[ωB97M-V//r²SCAN+rVV10] AsH3 adsorbed on amorphous SiO2 with 4.1 OH per nm², coverage 0.69 per nm², intact (remark: the same calculation in r2SCAN+rVV10 missed its lab check; one small patch, and a learned potential made the glass; the surface is metastable, as it has a lower form): E_slab+ads − E_slab − E_ads,free = -0.43 eV